Computed values

According to DFT (PBEsol), PdTl<sub>2</sub>BrCl<sub>5</sub> (I4mm) (remark: doubtful: the cell and its end members may not have kept one structure) has a mixing energy relative to PdTl<sub>2</sub>Cl<sub>6</sub> and PdTl<sub>2</sub>Br<sub>6</sub> in the Fm-3m structure of 1.447 meV per atom.